Computed values

r²SCAN+rVV10//rev-vdW-DF2 predicts that Ir(CH2CHCH2)(CO)/Ir(100) (remark: the same calculation in rev-vdW-DF2 missed its lab check) has a formation energy referenced to solid Ir and gas-phase CH4, H2O and H2 of 2.89 eV.
optB88-vdW//rev-vdW-DF2 predicts that dissociation of adsorbed MoCl4 into MoCl3* and Cl* on Si-terminated MoSi2(112) (tetragonal phase) bearing 6.5 CH3 per nm² (1.24 nm² cell) (remark: the same calculation in rev-vdW-DF2 missed its lab check on clean surfaces' barriers; the layer has a lower arrangement that the search missed; the surface itself rearranges; the layer rearranges into a higher form than its reference, and a lower one may exist; may include a further rebuilding of the surface) has an E_TS relative to the gas-phase reactant of -0.59 eV and a transition-state destabilization relative to the clean surface, both energies referenced to the gas (positive = less stable) of 2.06 eV.
BEEF-vdW on rev-vdW-DF2 geometries gives an ordered monolayer of the phosphonic acid C4H11O3P (R-PO(OH)2 → RPO3H* + H*, R = butyl, H* on a surface anion) on bare AlN(10-10) (3.24 molecules per nm², 1 per cell) (remark: not checked against measurements; protons moved, so the layer isn't quite the equation's product) an average reaction energy per adsorbate (uncoated surface and gas as reference, negative = favourable) of -6.36 eV.
HSE06 gives a Ni-for-Hf substitution in hafnon (HfSiO4) (charge -2, spin 1, about C2v symmetry, nucleus: O with 1 Si at 1.61 Å, 1 Ni at 2.07 Å and 1 Hf at 2.18 Å, 2.07 Å from the atom with the most spin, mean of 2 alike) a ¹⁷O A-tensor eigenvalue of smallest magnitude of -20.2 MHz, an intermediate-magnitude principal value of the ¹⁷O hyperfine tensor of -20.2 MHz, a ¹⁷O principal hyperfine coupling constant (largest in magnitude) of -29.9 MHz and a core-polarization contribution to the ¹⁷O isotropic hyperfine coupling constant of 1.57 MHz.
r²SCAN+rVV10 gives a free-standing HfO2 slab (parent phase: tetragonal P42/nmc, orientation: (100), cation layers: 3) (indexed on a 3.6 × 3.6 × 5.2 Å cell, bare) (remark: not checked against measurements; the film left that phase as it relaxed, and what it became depends on the search) a ⟨d_M–O⟩ for μ_2-O at the higher-E_vac surface of 1.96 Å, an average Bader charge of 2-fold cation-coordinated oxygen at the higher-vacuum-level surface of -1.22 e, a ⟨d_M–O⟩ for μ_3-O at the higher-E_vac surface of 2.12 Å and an average Bader charge of 3-fold cation-coordinated oxygen at the higher-vacuum-level surface of -1.33 e.
r²SCAN+rVV10 predicts that the reaction B-O + H2 → B-H + H-O of one molecule with one B-O bond in B-doped silica glass with B/Si = 4/15 (simulated as Si30B8O72) (at one 1.37 Å bond picked for a low transition state, with the attacked B bonded to 3 O, and the leaving O to 1 B and 1 Si at an angle of 125° to the bond, at the transition state) (remark: the glass is a bond-switching model; the attacked bond doesn't fully break) has a Bader effective charge of the B being attacked of 2.36 e, a Bader charge of the leaving oxygen of -1.54 e, a QTAIM charge of the molecule's attacking H atom of -0.53 e and a partial charge (Bader) on the transferred H of 0.53 e.
binary-encounter-Bethe (BEB) theory on G0W0 levels//ωB97X-D3(BJ) gives gaseous NF2Cl (name: chlorodifluoroamine) (remark: not checked against measurements) a total electron-impact ionization cross section at 15 eV of 0.351 Å², a total electron-impact ionization cross section at 20 eV of 1.45 Å², a total electron-impact ionization cross section at 30 eV of 3.62 Å², a total electron-impact ionization cross section at 50 eV of 5.92 Å², a total electron-impact ionization cross section at 70 eV of 6.76 Å² and a total electron-impact ionization cross section at 100 eV of 7.02 Å².
r²SCAN+rVV10 predicts that the band of the O-H stretch of OH bonded to Si (one mode per cell) at the reacting site after the step O-HfBr3* + NH3 → O-HfBr2(NH2)* + HBr (earlier: HfBr4 binds at O-H and loses Br as HBr) on α-cristobalite SiO2(101) surface with 4.9 single silanol groups per nm² (1.6 nm² cell) (remark: the product may have lower forms) has an average bond length for the stretching mode of 0.961 Å and a Cartesian force constant of the bonded pair projected onto the bond axis of 50.1 eV/Å².
RPBE on r²SCAN geometries predicts that Fe interstitial migration in MoC [P-6m2] (remark: not checked against measurements) has a migration energy in the (001) plane of 1.47 eV, an upper bound on the barrier to 3D long-range migration, E_m of 3.59 eV and a dissolution energy of Fe at the rate-limiting saddle point (reference: bulk iron) of 6.97 eV.
HSE06 on r²SCAN geometries gives an O atom (bonded to 3 In; 3.30 Å from the defect) at an O vacancy with one H 2.5 Å away (charge -1; as H on metal; the missing O was bonded to 1 In and 2 Zn; the metals nearest to the vacant site are Zn at 1.2 Å, In at 1.9 Å, Zn at 2.8 Å, Ga at 3.1 Å and Ga at 3.4 Å) in low-density non-crystalline InGaZnO4 (mass density 5.24 g/cm³) (remark: such values missed their lab check; a learned potential made the glass; metals trap two of the electrons, and in HSE06 such forms are almost never as stable as charge +1) an oxygen-17 quadrupolar coupling C_Q of 5.35 MHz.
PBEsol on r²SCAN geometries predicts that interstitially incorporated Ta in amorphous Zr41Si11N48 (relaxed from the largest voids, mean over sites) (remark: not checked against measurements; a learned potential made the glass; the glass settled further at some sites) has a solution energy with bulk tantalum as the reference state of -0.01 eV.
r²SCAN+rVV10 gives a C atom (bonded to 2 F and C, and to N of the surface; one of 2 alike) of intact adsorbed hexafluorobutadiene on bare GaN(10-10) (coverage 1.01 per nm²) a min. C-F bond distance of 1.37 Å, a maximum C–F bond length of 1.39 Å, a C–C bond length of 1.55 Å, a r(C_ads–N_surf) of 1.43 Å and a height above the topmost non-hydrogen atom of the adsorbate-free surface of 1.4 Å.
HSE06 predicts that a P–vacancy defect pair (P_C–Va_C) in 4H-SiC (on the hexagonal site of C and the quasi-cubic site of C, net spin 1 μB at charge +2 and 0 μB at charge +1, in a metastable form at charge +2) (remark: such energies were too low in their lab check) has a vertical emission energy for radiative electron capture at charge state +2 of 1.58 eV, a vertical optical transition energy for electron ionization at q = +1 of 2.78 eV, a vertical transition energy for radiative hole capture, initial charge state +1 of 0.36 eV and an E_abs for hole photoemission to the valence band from q = +2 (vertical) of 1.56 eV.
PBEsol ΔSCF on r²SCAN+rVV10 geometries gives a surface Ti atom (bonded to 5 N, and to N of the adsorbate; level with the adsorbate-free surface's top heavy atom; one of 3 alike) beside the adsorbed product of the step Ta(NtBu)(NEt2)3 → Ta(NtBu)(NEt2)2* + NEt2* on bare (100) face of TiN (coverage 0.86 per nm²) (remark: its lab check passed, but had no case like this; the product may have lower forms) a Ti 2p3/2 chemical shift referenced to the substrate's own Ti 2p3/2 line of 0.13 eV.
PBEsol ΔSCF on HSE06 geometries predicts that a Ga atom (bonded to 1 F at 1.92 Å and 3 As at 2.43 to 2.57 Å; bonded to the added F; 1.4 Å into the In0.5Ga0.5As from the interface) at an As dangling bond (backed by two Ga and one In) with added F (charge -2; 1.7 Å into the In0.5Ga0.5As from the interface) in a stack of Al2O3 on (110)-oriented In0.5Ga0.5As (remark: atoms' shifts narrowly missed their lab check; one small model of the interface; the alloy is an ordered stand-in; the passivant doesn't stay bonded at the defect; the defect has rebonded away from its first site) has a Ga 2p XPS peak shift towards higher binding energy from the mean peak position inside defect-free In0.5Ga0.5As of -0.37 eV, an initial-state Ga 2p CLS vs. the mean line of the defect-free In0.5Ga0.5As interior of -0.74 eV and a Ga 2p final-state shift vs. the average peak position in the interior of the pristine In0.5Ga0.5As of 0.37 eV.
rev-vdW-DF2 gives the elementary step SiH2(CH3)2* + * → SiH2CH3* + CH3* on Ni(111) (remark: this method missed its lab check; the path may rise further; it probably has a faster way to split; only an estimate, as no saddle converged; further bonds break past the saddle) an activation energy from the adsorbed reactant of 0.05 eV and an E_TS relative to the gas-phase reactant of -0.26 eV.
HSE06 (partly with r²SCAN force constants) + T-matrix and Boltzmann transport predicts that a K-for-Zn substitution in wurtzite ZnO [P63mc] (charge -1, no free-carrier scattering, 1e20 defects/cm³, averaged over directions) (remark: the same calculation in r2SCAN missed its lab check on dopants that give free carriers) has a lattice thermal conductivity at 300 K with defect scattering from the mass difference only of 51.8 W/(m K).
RPBE//r²SCAN+rVV10 predicts that the removal of one surface atom as H2O(g) on initially bare anatase TiO2(001), after adsorbing 3.1 HBr per nm² (1.28 nm² cell) (remark: not checked against measurements; a rebuilt layer, which a real surface needn't reach; an upper bound; the starting surface has a lower form) has a minimum removal energy over the sites sampled, any ligands coming from the surface of 0.36 eV.
LAK on r²SCAN geometries predicts that an O atom (neighbours Ga at 1.86 Å (which has 4 O), Zn at 2.01 Å (4 O), Zn at 2.06 Å (4 O), Zn at 2.15 Å (4 O); 2.42 Å from the defect) at an O vacancy (charge +2; the missing O was bonded to 2 Ga and 1 Zn; nearest metals Zn at 1.9 Å, Ga at 2.5 Å, Ga at 2.8 Å, Ga at 2.8 Å and Ga at 3.2 Å) in amorphous gallium zinc oxide with an atomic Ga:Zn ratio of 2:1 (remark: such values missed their lab check; a learned potential made the glass) has an oxygen-17 quadrupolar coupling C_Q of -2.66 MHz and an asymmetry parameter η of the electric field gradient tensor of 0.40.
PBEsol on HSE06 geometries predicts that a Ga dangling bond (backed by three N) with Si in place of the Ga (charge +2; 1.3 Å into the GaN from the interface at the Ga face (0001) of GaN; nearest its centre are Si at 0.0 Å, N at 1.7 Å and N at 1.7 Å) in a stack of SiO2 on the polar planes of GaN (remark: atoms' shifts narrowly missed their lab check; one small model of the interface) has a defect-induced N 1s core-level binding energy shift (initial-state approximation, mean of 2 atoms at 1.7 Å from the defect centre, lower-valued of 2 groups there) of 1.64 eV, a defect-induced chemical shift of the nitrogen 1s binding energy (initial state, one atom, higher-valued of 2 environments at 1.7 Å from the defect centre) of 1.79 eV, a change in initial-state N 1s binding energy caused by the defect at one atom 2.6 Å from its centre of 1.19 eV, an initial-state contribution to the defect-induced Ga 2p binding-energy shift ΔE_B, averaged over 2 atoms at a distance of 2.8 Å from the defect center of 1.23 eV, a change in initial-state Ga 2p binding energy caused by the defect at one atom 2.9 Å from its centre of 1.29 eV and an initial-state Ga 2p core-electron binding energy shift (ΔCEBE) induced by the defect on one atom lying 3.2 Å from its centre, the lower in value of 2 classes at that radius of 1.02 eV.
r²SCAN+rVV10 gives the reaction Sn-O + H2 → Sn-H + H-O of one molecule with one Sn-O bond in SnO2 in the amorphous state (at one 2.05 Å bond picked for a low transition state, with the attacked Sn bonded to 5 O, and the leaving O to 3 Sn at angles of 102° and 131° to the bond, before the molecule comes) (remark: a learned potential made the glass) a Bader effective charge of the Sn being attacked of 2.50 e and a Bader charge of the leaving oxygen of -1.26 e.
ωB97M-V/SMD//B3LYP-D4 predicts that the aqueous oxidation of the Si-P bond of SiH2(OH)-PH2 (a cluster model of phosphorus-doped silicon) by H2SO5 (3 further explicit waters, etchant at 1 mol/L, its parts already together, multistep oxidation) (remark: this method missed its lab check) has an electronic energy of the third intermediate relative to the separated reactants (adduct after the oxidant has split) of -401.8 kJ/mol, an electronic energy of the fourth transition state (Si–P bond breaking) with respect to the isolated reactants of -401.9 kJ mol⁻¹ and an electronic energy of the product complex relative to the isolated reactants of -468.4 kJ mol⁻¹.
LAK ΔSCF on r²SCAN geometries gives the O atom (of those within 4 Å) whose 1s level changes most at interstitial H (charge -1) in amorphous oxide with a metal composition of In:Ga:Zn = 1:4:1 (remark: not checked against measurements; a learned potential made the glass; without the cell's charged background, about 0.2 eV higher per unit of positive charge; some sites include a lasting rearrangement of the glass; most sites probably have a lower form) a ΔE_B(O 1s) relative to the O average in the defect-free film (mean of 32 sites) of -0.43 eV, a shift in O 1s core-electron binding energy (ΔCEBE) from the O average of the film without defects, minimum of 32 sites of -1.13 eV, an O 1s core-level binding energy shift relative to the O average in the defect-free film (maximum over 32 sites) of 0.44 eV, an average O 1s BE shift for the 6 sites with 2 Ga and 1 Zn nearest neighbors (vs. the O mean in the defect-free film) of -0.57 eV, a mean O 1s core-level binding-energy shift over the 4 sites bonded to 3 Ga (relative to the O mean in the defect-free film) of -0.05 eV and an average O 1s BE shift for the 3 sites with 2 In and 1 Ga nearest neighbors (vs. the O mean in the defect-free film) of -0.47 eV.
transition-state theory with Eckart tunneling on CCSD(T)//ωB97X-D3(BJ) gives the gas-phase oxidative addition of CH3OH to IrCl(CO)2 to form IrH(CH3O)Cl(CO)2 (remark: the same calculation in ωB97M-V missed its lab check on rates; may be far slower at low pressure; the pair may be trapped as a complex; its basis overbinds saddles with such heavy atoms, so the barrier is probably too low) a log10 of the high-pressure-limit rate constant (cm³ molecule⁻¹ s⁻¹) at 100 °C of -19.6, a log10 of the high-pressure-limit rate constant (cm³ molecule⁻¹ s⁻¹) at 200 °C of -18.6, a log10 of the high-pressure-limit rate constant (cm³ molecule⁻¹ s⁻¹) at 300 °C of -17.9 and a log10 of the high-pressure-limit rate constant (cm³ molecule⁻¹ s⁻¹) at 400 °C of -17.3.
r²SCAN+rVV10//rev-vdW-DF2 gives the reaction Me-amd* → CH3NC(CH3)NCH2* + H* on Ru(10-15) precovered with 17.7 Si per nm² (1.35 nm² cell, Me-amd: N,N'-dimethylacetamidinate) (remark: the same calculation in rev-vdW-DF2 missed its lab check on clean surfaces' barriers; an adsorbed state may be short-lived; the surface itself rearranges; the layer rearranges into a lower form than its reference; the layer is metastable; a lower path, on which other bonds change too, may exist) an E_TS − E(separately adsorbed products) of 2.09 eV.
harmonic transition-state theory on RPBE//rev-vdW-DF2 gives the reaction AlH(CH3)2* → AlH(CH3)* + CH3* on Al-terminated RuAl(100) precovered with 2.5 (EtCp) per nm² (1.61 nm² cell) (remark: the layer rearranges into a higher form than its reference, and a lower one may exist; the barrier may be too high, as the path starts above the reactants' lowest state; the search may have missed a lower arrangement of the layer; the barrier may be too low, as DFT didn't follow the whole path) a lg(k_rev/s⁻¹) at 300 °C, site-normalised, unit coverages of 2.5.
LAK on r²SCAN geometries predicts that an O atom (bonded to 1 In, 1 Ga and 1 Zn; 2.86 Å from the defect) at an O vacancy (charge +2; the missing O was bonded to 1 In, 2 Ga and 1 Zn; nearest metals Zn at 2.2 Å, Ga at 2.3 Å, Ga at 2.4 Å, In at 2.5 Å and Zn at 3.4 Å) in amorphous In-Ga-Zn oxide (In:Ga:Zn = 3:1:2) (remark: such values missed their lab check; a learned potential made the glass) has an oxygen-17 quadrupolar coupling C_Q of 4.68 MHz.
r2SCAN gives interstitial H next to interstitial H in zinc-blende CdTe [F-43m] (charge 0, D2d symmetry, local vibrational mode: the 3rd highest of 5, mainly a rattling of the whole H2 molecule) a wave number within the harmonic approximation of 438 1/cm, a vibrational wavenumber in the harmonic approximation using a cell with 64 sites and a single k point of 439 1/cm and a harmonic LVM frequency ω after D substitution of both H atoms in the defect of 311 1/cm.
LAK on r²SCAN geometries predicts that an O atom (bonded to 1 Ga and 3 Zn; 3.74 Å from the defect) at an O vacancy holding two H (charge 0; as two H on metals; the missing O was bonded to 1 Ga and 3 Zn; nearest metals Ga at 1.8 Å, Zn at 2.0 Å, Zn at 2.7 Å, Zn at 2.8 Å and Zn at 3.1 Å) in amorphous gallium zinc oxide with an atomic Ga:Zn ratio of 1:5 (remark: such values missed their lab check; a learned potential made the glass) has an oxygen-17 quadrupolar coupling C_Q of 2.25 MHz.
r²SCAN ΔSCF predicts that amorphous indium zinc oxide with an atomic In:Zn ratio of 1:1 (defect-free, quenched sample 6) (remark: such values missed their lab check; a learned potential made the glass) has an avg. O 1s − In 3d BE separation shift (sample minus In2O3 crystal) of -0.06 eV and an avg. O 1s − Zn 2p BE separation shift (sample minus ZnO crystal) of -0.55 eV.
r²SCAN+rVV10//rev-vdW-DF2 gives the reaction H2* + F* → HF* + H* on Rh(111) precovered with 11.9 F per nm² (1.01 nm² cell) (remark: the same calculation in rev-vdW-DF2 missed its lab check on clean surfaces' barriers; an adsorbed state may be short-lived; the slab's lower magnetic state isn't used) an E_TS − E(separately adsorbed products) of 1.90 eV.
HSE06 on r²SCAN geometries gives InN (P63mc) with S on 6.25% of the N sites (2.0×10²¹ cm⁻³) (periodic array of neutral dopants, at the undoped r2SCAN lattice, no spin-orbit coupling) (remark: this method missed its lab check) a calculated electron-induced band gap change in the pristine host (jellium model, equal carrier density) of -0.182 eV, a shift of the absorption edge to higher energy in the dopant-free host with the same number of extra electrons in jellium of 2.281 eV, an optical effective mass of the undoped host with the same number of electrons added in a jellium background of 0.514 m₀ and an unscreened ħω_p (undoped host, same electron count, jellium background) of 2.32 eV.